[LDA] orthorhombic GeSe, 2D form, 1 monolayer: energy of cleavage = 0.43 J m⁻²
[LDA] Mo₂Zr [I4₁/amd, tetragonal], neutral point defect v_Mo, biaxial ε∥ = -0.8% on (001), 24 atoms/cell: density of states N(E) averaged over approximately EF ± 0.4 eV = 0.851 states/eV per atom